First-principles data

When TiPt6Si4 (P-6m2) is calculated with r²SCAN+SOC, the formation energy from the elements is -0.69 eV atom⁻¹.
We ran MS1 on Zr6CO2 (P-31m) (remark: doubtful: it includes the strain energy of another functional's geometry) and found that its formation energy from the elements is -1.44 eV atom⁻¹.